Computed values

HSE06+D3(BJ) gives NbSnS2Se2 (space group P-6m2) (at 1 GPa) a lowest zone-center optical phonon frequency (negative if imaginary) of 17.82 cm-1.

MACE-MPA-0 (machine-learned potential) predicts that the Rh-Ni compound Rh5Ni (space group P4/mmm, #123) (external pressure of 4 GPa) (remark: without LO-TO splitting) has a highest-frequency Γ mode without LO–TO splitting of 232 cm-1.

DFT-LDA predicts that GaAlNP (space group R3m, #160) (external pressure of 2 GPa) has a mean atomic volume of 15.0 Å3/atom.

vdW-DF3-opt1 predicts that magnesium cadmium telluride (MgCd4Te5) (space group R3m, #160) has a harmonic average of the effective mass of holes over crystal directions of 0.179 m_e.